[DFT (r2SCAN)] Mg2B24C (P-4n2), (001) surface, ending in Mg over 2 B, from the bulk band edges: valence band maximum below the vacuum level = 5.32 eV
[hybrid DFT (HSE06)] zinc-blende GaAs (F-43m), O on As's site next to Si on Ga's site (remark: O_As–Si_Ga(-2) has rearranged away from the named sites): (0/−2) transition level above the valence band = 1.22 eV, (0/−2) transition level below the conduction band = 0.13 eV